First-principles data

ZrPt2Ge3 [No. 6] | HSE06 hybrid DFT | density of states within about 0.2 eV of the Fermi energy 0.402 states/eV per atom
ordered PbGe0.25Sn0.75 [No. 215] | TM | density of states within about 0.2 eV of the Fermi energy 0.165 states/eV per atom